r2SCAN run on Ag2Mg3Sc2 (C2/m) finished: plasma frequency ω_p = 4.26 eV, rms band velocity at the Fermi level = 4.77 ×10⁵ m/s, ρ_0λ product = 13.9 ×10⁻¹⁶ Ω m², plasma frequency along the direction where it is lowest = 3.92 eV, largest intraband plasma frequency = 4.67 eV, product of bulk resistivity and mean free path (ρ_0λ) along the optimal axis = 12.2 ×10⁻¹⁶ Ω m²
r²SCAN+rVV10 run on GeInSe5Sr2 (Cmc21) finished: plasma frequency ω_p = 2.17 eV, rms band velocity at the Fermi level = 7.89 ×10⁵ m/s, ρ_0λ product = 86.1 ×10⁻¹⁶ Ω m², plasma frequency along the direction where it is lowest = 0.63 eV, largest intraband plasma frequency = 3.62 eV, product of bulk resistivity and mean free path (ρ_0λ) along the optimal axis = 32.5 ×10⁻¹⁶ Ω m²